crystal & symmetry & case & theory & remark & Fermi-contact hyperfine coupling a for silicon-29 [MHz] & axial spin-dipolar term b of the ²⁹Si A-tensor (A∥ = a_iso + 2b) [MHz] \\
\hline
4H-SiC & P63mc & interstitial Rh, 4H polytype, charge 0, spin 1/2, about C1 symmetry, nucleus: Si with 4 C at 1.78 to 1.89 Å, 5.3 Å from the atom with the most spin & PBEsol on HSE06 geometries & the isotropic part lacks core polarization & -16.7 & -2.53 \\
silicon (Si) & - & As–Se complex (As_Si–Se_Si), charge 0, spin 1/2, about C3v symmetry, nucleus: Si with 4 Si at 2.34 to 2.36 Å, 5.8 Å from the atom with the most spin, mean of 3 alike & r2SCAN on HSE06 geometries & probably depends on the cell's size; the isotropic part lacks core polarization & -17.6 & -0.45 \\